Simulation summary

According to r2SCAN+rVV10, neutral Al on the Fe site (Al_{Fe}) (13-fold site) in Fe6Al2B (space group P-62m) (27-atom supercell, referenced to the pure elements) has a ΔEf of 0.32 eV. According to PET-OMat-S (machine-learned potential), neutral P on the As site (P_{As}) (site 2 of 5) in In4Al4P3As5 (space group Cm) (32-atom supercell, referenced to the pure elements) has a ΔEf of -0.14 eV. According to r2SCAN, Hf2WAlGa2 (space group C2/m) has a ρ of 11.44 g/cm^3, a mean nearest-neighbour (NN) spacing of 2.761 Å, an a of 9.038 Å, a lattice parameter b of 5.234 Å, a unit-cell parameter c of 5.285 Å and a conventional unit cell angle β of 124.8 deg. At the r2SCAN+rVV10 level, a (101)-oriented Zr4NiGa surface (space group P4/mcc) (6.1 Å thick film) shows a N(E) within ~0.2 eV of EF of 1.149 states/eV per atom. According to r2SCAN, Ni substituting for Zn (site 1 of 3) in Sr2Ag3Zn4Sn (space group C222) (1 in 12) has a N(E) within ~0.4 eV of EF of 0.435 states/eV per atom. According to rev-vdW-DF2, a Sb atom occupying a Nb lattice site (Sb_{Nb}) in cubic Laves phase NbCr2 (1-in-8 replacement) (remark: doubtful: it includes the strain energy of another functional's geometry) has a substitutional energy of 0.76 eV. According to r2SCAN, a (010)-oriented ordered Rb0.6Li0.4I surface (space group Immm) (12.2 Å thick film) has a calculated smallest valence-to-conduction band gap at the same k-point of 4.020 eV. At the r2SCAN level, a (010)-oriented Zr4Zn2S surface (space group C2/m) (9.4 Å thick film) shows a N(E) within ~0.2 eV of EF of 0.968 states/eV per atom. At the r2SCAN level, neutral Pt on the Rh site (Pt_{Rh}) in RhPtPdSn (space group Pmmm) (supercell size: 32 atoms) shows a N(E) within ~0.4 eV of EF of 0.708 states/eV per atom. At the HSE06 level, a (010)-oriented GdO2 surface (space group C2/m) (5.8 Å thick film) shows a calculated VBM–CBM gap of 3.61 eV. According to PBEsol, a (010)-oriented Be2HgZnS4 surface (space group Cm) (3.7 Å thick film) has a γ_surf of 0.28 J m-2. According to DD-r2SCANH, a neutral vacant Zn site (Va_{Zn}) in CaZnTeO5 (space group C2/c) (supercell size: 32 atoms) has a calculated largest gap near EF of 2.428 eV, a calculated HOMO-LUMO gap of 0.000 eV, a net spin magnetic moment per cell of 2 μB and a maximum local spin moment of 0.491 μB. According to r2SCAN+rVV10, the (11-20) surface of Ni3N (space group P6322) (11.4 Å film) has a N(E) within ~0.2 eV of EF of 0.651 states/eV per atom. At the r2SCAN+SOC level, a (100)-oriented Lu2Ni2In surface (space group P4/mbm) (3.6 Å thick film) shows a workfunction of 3.02 eV. At the LDA level, a (11-20)-oriented ordered In0.25Al0.75As surface (space group P3m1) (8.2 Å thick film) shows a CBM depth below vacuum of 3.86 eV. At the PBEsol level, CaLa3Pt2 (space group Pmc21) shows a N(E) within ~0.4 eV of EF of 0.972 states/eV per atom, an arithmetic mean of the Voigt and Reuss shear moduli of 16.23 GPa, an isotropic Young's modulus in the Voigt–Reuss–Hill (VRH) scheme of 44.30 GPa, an isotropic Poisson ratio (VRH) of 0.364, a speed of sound (longitudinal, polycrystalline) of 2.978 km/s and a S-wave velocity of the polycrystalline material of 1.376 km/s.